With r2SCAN+rVV10, we obtain for the surface obtained by adsorbing 14.4 HCl per nm² on bare a-Al2O3 (1.11 nm² cell) (remark: a rebuilt layer, which a real surface needn't reach; one patch of a glass that a learned potential made) a mean net atomic charge (Bader) of added H with 1 O neighbors of 0.64 e and a mean length of the H-O bonds formed by added H with O coordination number 1 of 0.983 Å.
With RPBE//r2SCAN+rVV10, we obtain for the reaction Ru(EtCp)2 → C14H17Ru* + H* (by C-H scission, with the H going to the surface's O; Ru(EtCp)2 = bis(ethylcyclopentadienyl)ruthenium) on (0001) face of ruthenium with atomic oxygen adsorbed in one of every four hcp hollows (2×2 periodicity) (1.01 nm² cell) (remark: not checked against measurements) an energy of the adsorbed products relative to the separated reactants, with surface annealing of 1.00 eV.
Calculations on orthorhombic Ni2Si(111) surface (Pnma, #62) (outer planes as cut: Ni/Ni/Ni/Ni at depths of 0.0/0.2/0.3/0.5 Å, axes: 5.0 × 3.7 × 7.0 Å) with r2SCAN+rVV10//rev-vdW-DF2 (remark: not checked against measurements) yield a workfunction of 4.79 eV. In experiments on Ni2Si (Pnma), the work function is 4.94 eV.
With r2SCAN+rVV10, we obtain for one H2 molecule on free-standing graphene with a six-atom hole (one ring) (in its physisorption well) (remark: the molecule can also react with the sheet) a largest atomic shift in the 2D host lattice of 0.01 Å, a M_tot (spin) of 0.00 Bohr magnetons, a size of the largest atomic moment that opposes the main one (in its PAW sphere) of 0.58 μB and a size of the largest atomic moment (in its PAW sphere) of 0.58 μB.